Simulation summary

According to PBE0@PBE, the (100) surface plane of orthorhombic InI (indium monoiodide) (space group Cmcm) (4.7 Å thick film) has a computed direct gap E_g,dir of 3.368 eV.